According to HSE06 hybrid DFT, CsNaMnTe2 [I-4m2] has an average volume per atom of 36 Å³/atom.
According to MACE-MPA-0 (machine-learned potential), Zr2As [P4/nmm, #129] has an average volume per atom of 19 Å³/atom.